{"compound": "Heusler FeCo2Ge", "space_group": "Fm-3m, #225", "method": "DFT (r2SCAN)", "volume per atom [Å^3/atom]": 12}